Q: What does DD-RSH-CAM give for Al-site Ti in Al₃InP₄ (space group P4̄3m) (alloy with an ordered atomic arrangement) (remark: this method missed its lab check)?
A: The highest stable charge is 1 e and the lowest stable charge is -1 e.

Task: estimate the optB88-vdW//rev-vdW-DF2 result for the CNH* → CN* + H* elementary reaction on Si-terminated IrSi ((011) facet, axes b < a < c) with an Si precoverage of 15.3 per nm² (1.57 nm² of surface per periodic cell) (remark: the same calculation in rev-vdW-DF2 missed its lab check on clean surfaces' barriers; the surface itself rearranges; the barrier may be far too high, as the path may not begin at the reactant's lowest pose; the layer is metastable).
Answer: reverse activation barrier from the separately adsorbed products 1.64 eV

Q: What does DFT-PBEsol give for cleavage along a (0001) plane doped with V at Co sites in Co (space group P6₃/mmc) (4.78 V atoms/nm² (1 per 4 primitive surface cells), charge-neutral supercell, cleaved between atomic layers 1.98 Å apart) (remark: not checked against measurements)?
A: The relative change in the peak traction (from the pure crystal's) is 0.7 %.

Q: What does r²SCAN+rVV10 with HSE06 band edges give for Al-site Zr in AlGaSb₂ (space group P4̄m2) (alloy with an ordered atomic arrangement) (remark: such peaks were too low in GaN; this method missed its lab check on levels)?
A: The emission peak if radiative (hole capture at charge 0) is 0.61 eV.

Task: estimate the r²SCAN+rVV10 result for the reaction Ge-H* + Zr(NMe2)4 → Ge-Zr(NMe2)3* + HNMe2 (ligand exchange on a hydrogen-ended surface) on H-passivated Ge(100)-(2×1), each dimer atom bonded to one H (cell cross-section 1.28 nm² parallel to the surface) (remark: not checked against measurements).
Answer: adsorption energy before reaction (negative if bound) -0.70 eV, reaction energy (from the separated reactants to the separated products) -0.55 eV, reaction energy (from the separated reactants to the adsorbed products, before desorption) -1.06 eV and desorption energy of the gaseous product 0.52 eV

Task: estimate the DFT-r2SCAN result for Ag diffusion by exchange with a vacancy in AlSc (space group Pm3̄m) (substituting for Al, as a complex with a vacant Al site).
Answer: Bader charge of Ag (at the transition state) -1.53 e, magnetic moment of Ag (at the transition state) 0 μB, relaxation volume (at the transition state) 11.5 Å³, shortest Ag-Sc distance (at the transition state) 2.86 Å and shortest Ag-Al distance (at the transition state) 3.15 Å

Task: estimate the HSE06 on r²SCAN geometries result for an In atom (bonded to 4 O; 3.51 Å from the defect) at an O vacancy (charge 0; the missing O was bonded to 1 In, 1 Ga and 2 Zn; nearest metals Ga at 1.6 Å, Zn at 1.7 Å, In at 2.1 Å, Zn at 2.6 Å and Ga at 3.3 Å) in amorphous InGaZnO_x (In/Ga/Zn molar ratio 1/1/4) (remark: such values missed their lab check, which had only other elements; a learned potential made the glass).
Answer: quadrupole coupling C_Q of ¹¹⁵In -200 MHz

Task: estimate the DFT-HSE06 result for a pair made of Al-site Hf and Al-site Zr in AlN (defect charge +1, electron spin 1/2, point symmetry ~C1).
Answer: net spin on all the Al atoms 0.13 electrons, net spin on all the Hf atoms 0.26 electrons, net spin on all the N atoms 0.29 electrons and net spin on all the Zr atoms 0.32 electrons

Q: What does LAK on r²SCAN geometries give for an O atom (bonded to 4 In; 3.14 Å from the defect) at an O vacancy (charge 0; the missing O was bonded to 1 In and 2 Zn; nearest metals Zn at 1.6 Å, Zn at 1.6 Å, In at 1.8 Å, In at 3.1 Å and In at 3.6 Å) in a-InZnO (In:Zn = 5:1) (remark: such values missed their lab check; a learned potential made the glass; the sign means little, as η is near 1)?
A: The quadrupole coupling C_Q of ¹⁷O is 1.57 MHz.

Q: What does rev-vdW-DF2//r²SCAN+rVV10 give for the etch step (*Si)2SiBr2 + HBr(g) → (*Si)SiBr3 + *SiH (HBr breaking the Si-Si back bond; once the site has reacted with 1 HBr) on Si(111) surface with each topmost Si atom bonded to one H atom (computational cell spanning 1.15 nm² in the surface plane) (remark: not checked against measurements; other bonds change too)?
A: The reaction energy (from the separated reactants to the product) is 1.11 eV.

Q: What does r²SCAN+rVV10 give for Mn_5 on clean Ta-terminated θ-TaN(0001) (lowest-lying isomer found, unreacted with the support) (remark: this method missed its lab check; a larger cell may hold a lower, longer shape; the program warned about an electronic state; the slab's magnetism may be an artefact)?
A: The binding energy per atom against isolated adatoms (positive if bound) is -0.01 eV, the energy to detach one atom as an isolated adatom is -0.14 eV, the binding energy per atom against free atoms (positive if bound) is 3.60 eV and the energy to split into adsorbed clusters of 3 and 2 atoms is 0.43 eV.

Q: What does DFT (LDA) give for antipolar orthorhombic Pbca HfO₂ with a tin cation fraction of 6.25% (epitaxially strained to the (001) plane of the polar phase at 0% biaxial strain, in its own lowest-energy orientation, single Hf₃₀Sn₂O₆₄ SQS) (remark: not checked against measurements)?
A: The energy relative to the polar Pca21 film is -16.8 meV per formula unit.

Q: What does ωB97X-D3(BJ) give for the gas-phase oxidative addition of HBr to Co(CO)₃ to form CoHBr(CO)₃ (remark: the path may end in a higher isomer of the product)?
A: The Hirshfeld charge on the Co in the product is 0.01 e.

Task: estimate the collision-limit rate theory on PBE0-D3(BJ)//ωB97X-D3(BJ) result for the gas-phase protolysis HfI4 + HCOOH → Hf(HCOO)I3 + HI (remark: the same calculation in ωB97M-V missed its lab check on rates; no saddle was found, and the real rate may be far lower; a second search found a slower path, over a saddle).
Answer: log10 of an upper bound on the rate constant in cm³ molecule⁻¹ s⁻¹ (100 °C, high-pressure limit) -9.8, log10 of an upper bound on the rate constant in cm³ molecule⁻¹ s⁻¹ (200 °C, high-pressure limit) -9.7, log10 of an upper bound on the rate constant in cm³ molecule⁻¹ s⁻¹ (300 °C, high-pressure limit) -9.7 and log10 of an upper bound on the rate constant in cm³ molecule⁻¹ s⁻¹ (400 °C, high-pressure limit) -9.7

Task: estimate the r²SCAN+rVV10 result for the band of the bend of SiH bonded to three Ru (2 modes per cell) at the reacting site after the step SiH3* → SiH2* + H* (earlier: SiH4 dissociates at its bond to H) on bare (0001)-oriented Ru (cell covering 1.0 square nanometres) (remark: such values missed their lab check in r2SCAN+rVV10; other bonds also changed, which the equation doesn't show; the product may have lower forms).
Answer: harmonic wavenumber (intensity-weighted mean) 504 cm-1 and harmonic wavenumber with D in place of H 367 cm-1

Task: estimate the r²SCAN ΔSCF on HSE06 geometries result for an O atom (bonded to 1 H at 0.96 Å and 2 Hf at 2.13 to 2.18 Å; bonded to the added H; 2.3 Å into the amorphous HfO2 from the interface) at an O vacancy with added H (charge +1; 1.7 Å into the amorphous HfO2 from the interface) in a stack of Si(001)–HfO₂ interface (remark: atoms' shifts narrowly missed their lab check; one small model of the interface; atoms move off their sites; the passivant doesn't stay bonded at the defect).
Answer: core-level O 1s binding-energy shift (relative to the mean line inside the amorphous HfO2 without the defect) 1.83 eV

Q: What does a mean-field microkinetic model on r²SCAN+rVV10//rev-vdW-DF2 (worse than guessing on published processes) give for thermal ALD of Mo5Si3 on Si-terminated Mo5Si3(110) from Mo(N(CH3)2)4, then Si2Cl6, then H2 (doses: 10 Pa for 2 s then 100 Pa for 10 s then 100 Pa for 10 s, with 5 s purges) (remark: this model missed its lab check; growth from the precursor alone may be false; the model has no sink for the precursor's carbon, so any that stays limits growth; self-limited growth, off the film's composition, with solid C favoured; the precursor alone deposits more if its residues can form a compound; growth that counts as self-limited may still rise with the dose)?
A: The net Mo growth per cycle (300 °C) is 2.0 atoms/nm² and the net Si growth per cycle (300 °C) is 0.00 atoms/nm².

Q: What does B3LYP-D4/C-PCM give for the fourth transition state in the aqueous cleavage of the Si-N bond of Si(NH2)(OH)2-N(SiH3)2 (a cluster model of silicon nitride) by HO2⁻ (keeping its O-O bond) (3 further explicit waters, etchant at 1 mol/L, associative path; at this point: H transfer)?
A: The Si-N distance (bond to the leaving group) is 1.998 Å and the magnitude of the imaginary frequency is 192 cm-1.

Q: What does r²SCAN+rVV10 give for a loss peak (mostly the wag of CH2 bonded to C and three Mo) in the infrared difference spectrum (after less before, reacting groups only, field normal to the surface, 20 cm-1 line width) of the step Et* + H* → C2H6 (earlier: C2H6 dissociates at a bond to H) on bare Mo(110) (1.1 nm² cell) (remark: not checked against measurements; the product may have lower forms)?
A: The infrared intensity lost (per cell, as that of one line of the same height) is 1.8 km/mol.

Q: What does rev-vdW-DF2 give for an ordered monolayer of the carboxylic acid C9H18O2 (R-COOH → RCOO* + H*, R = octyl, H* on a surface anion) on uncoated rutile-phase SnO₂(110) (molecular coverage 2.33 nm⁻², 1 per periodic cell) (remark: this kind of calculation missed its lab check; sensitive to the slab's thickness)?
A: The monolayer thickness (from the uncoated surface's top atom to the molecules', not counting H) is 6.3 Å.

Q: What does r²SCAN on r²SCAN+rVV10 geometries give for a Ti atom (bonded to 4 Br, and to O of the surface) of intact adsorbed TiBr4 on silylated SiO₂ (α-cristobalite, (101) face) with 2.4 –OSi(CH₃)₃ and 2.4 residual OH per nm² (coverage 0.61 × 10¹⁴ cm⁻²) (remark: one of several forms of this termination; less sure, as electrons probably drifted into a level that the hole pulls down)?
A: The Bader charge of Ti (with the core hole, counting its charge) is 1.59 e and the adsorbate's gain of Bader electrons with the core hole (which overstates the charge transfer) is 0.26.

Task: estimate the rev-vdW-DF2 result for the band of the umbrella of CH3 bonded to N (one mode per cell) at the reacting site after the step N-Hf(NH2)(NEtMe)2* + NH3 → N-Hf(NH2)2(NEtMe)* + HNEtMe (earlier: Hf(NEtMe)4 binds at N-H and loses NEtMe as HNEtMe, then NH3 replaces the grafted group's NEtMe with NH2, releasing HNEtMe) on β-Si3N4(0001) with 6.0 NH2 and 6.0 NH per nm² (1.5 nm² cell) (remark: not checked against measurements; the product may have lower forms).
Answer: infrared intensity (per cell, field normal to the surface) 0.1 km/mol

Task: estimate the HISS result for O-site C with added H close to the a-HfO₂/a-InGa₃Zn₂O₈ interface (6.8 Å from interface 2 on the amorphous InGa₃Zn₂O₈ side) (remark: one site in one model; includes a wider rearrangement of the stack; not checked against measurements).
Answer: binding energy (positive if bound) relative to a free H atom (charge +2 before and after) 1.69 eV, binding energy (positive if bound) relative to a free H atom (charge +1 before and after) 4.40 eV, binding energy (positive if bound) relative to a free H atom (charge 0 before and after) 3.39 eV, binding energy (positive if bound) relative to a free H atom (charge -1 before and after) 4.23 eV and binding energy (positive if bound) relative to a free H atom (Fermi level at the CBM of amorphous InGa3Zn2O8) 3.67 eV

Q: What does DFT-r2SCAN give for Y diffusion by exchange with a vacancy in Ti₅Si₃ (space group P6₃/mcm) (substituting for Ti, as a complex with a vacant Ti site) (remark: this method missed its lab check; an upper bound)?
A: The activation energy of diffusion at a fixed vacancy concentration is 2.85 eV.

Task: estimate the r²SCAN+rVV10 on rescaled r²SCAN geometries result for F trapped at a vacancy in Zr (space group P63/mmc) (remark: not checked against measurements).
Answer: log10 of the vacancies per host atom needed to trap half of the F (100 °C) -8.3, log10 of the vacancies per host atom needed to trap half of the F (400 °C) -5.0 and log10 of the vacancies per host atom needed to trap half of the F (800 °C) -3.4

Task: estimate the r²SCAN+rVV10 result for a 4-atom Zn cluster on Ir(111) (lowest flat-lying form).
Answer: shortest Zn-Zn distance within the cluster 2.61 Å, shortest distance to a surface Ir atom 2.50 Å, net Bader charge on the cluster 1.33 e, net Hirshfeld spin moment on the cluster 0.0 μB and adhesion energy against the free cluster frozen in this shape (positive if bound) 8.11 eV

Q: What does HISS give for N on O's site in hexagonal La2O3 (space group P-3m1) (net spin 0 μB at charge +5 and 1 μB at charge +4) (remark: an unsure charge correction; such values missed their lab check)?
A: The vertical emission energy if radiative (electron capture at charge +5) is 2.87 eV.

Q: What does r²SCAN+rVV10 give for the reaction Fe(hfac)2* → Fe(hfac)2(g) at the added Fe atom (originally bonded to 4 Fe) on Fe(110) with an adatom (1.44 nm² cell) (remark: not checked against measurements; crowded by its periodic images)?
A: The desorption energy of the etch product is 5.49 eV.

Task: estimate the DD-r²SCAN result for In-site Os in bixbyite In₂O₃ (In site surrounded by 6 O atoms averaging 2.19 Å away, m_tot(q = +3) = 2 μB, m_tot(q = +2) = 3 μB, q = +2 not in its ground-state configuration).
Answer: mass-weighted displacement ΔQ between the charge states (+3/+2) 2.54 amu^½ Å and largest displacement of an atom between the charge states (+3/+2) 0.15 Å

Task: estimate the PBEsol ΔSCF on HSE06 geometries result for a Si atom (bonded to 2 Si at 2.38 Å and 1 Ge at 2.56 Å; 2.0 Å from the defect's centre; 0.7 Å into the Si from the interface) at a Si vacancy (charge -1; spin moment 1 μB; 0.7 Å into the Si0.5Ge0.5 from the interface) in a stack of pseudomorphic Si₀.₅Ge₀.₅/Si(001) (remark: atoms' shifts narrowly missed their lab check; one small model of the interface; the mean of any spin-split line; includes a move of the unpaired electrons, which photoemission may not show; the frozen core made Si's shifts 12% too large in test molecules; includes this model's interface dipole).
Answer: core-level Si 2p binding-energy shift (relative to the mean line inside the Si0.5Ge0.5 without the defect) -0.11 eV

Q: What does optB88-vdW//rev-vdW-DF2 give for BH₂(a) → BH(a) + H(a) on the Pt(111) facet (remark: the same calculation in rev-vdW-DF2 missed its lab check; no saddle was found on the path)?
A: The energy of the proposed path's top above the adsorbed reactant is 0.00 eV.

Task: estimate the ωB97M-V/C-PCM//B3LYP-D4 result for the aqueous cleavage of the Si-O bond of Si-OH at a corner of the cube Si8O12, whose other corners bear H (a cluster model of SiO2) by F⁻ (3 extra explicit H2O, [etchant] = 1 M, associative pathway) (remark: this method missed its lab check).
Answer: Gibbs energy barrier at 25 °C (largest rise from the reactants or any minimum reached first) 109.1 kJ/mol and log10 of the Eyring rate per bond in s⁻¹ (25 °C, 1 mol/L of etchant) -6.3